Calculated properties

r2SCAN gives K₂Ca₂IBr₅ (Amm2) an electron effective mass of 0.83 electron masses.